Calculated properties

crystal	system	functional	remark	result
gaseous ReBr	-	PBE0-D3(BJ)	a ground state's spin is unsure	permanent electric dipole moment 2.31 D; HOMO level -5.41 eV; calculated ΔE<sub>HOMO</sub>-LUMO 2.05 eV; zero point energy 1.7 kJ/mol; S°_298 275 J/(mol K); harmonic IR peak position of the most intense band 284 1/cm
isolated neutral V–Cs diatomic system	most stable electronic state found, plus sign indicates excess positive charge on the Cs side	scalar-relativistic r2SCAN	-	dipole moment at R = 2.2 Å 5.35 D; dipole moment at R = 2.4 Å 5.29 D; dipole moment at R = 2.6 Å 5.32 D; dipole moment at R = 2.8 Å 5.47 D
gaseous V(CH3)Cl3	-	ωB97X-D3(BJ)	-	magnitude of the dipole moment 1.87 D
gaseous Au(OH)	name: hydroxogold	ωB97M-V without VV10//ωB97X-D3(BJ)	-	permanent electric dipole moment 3.27 D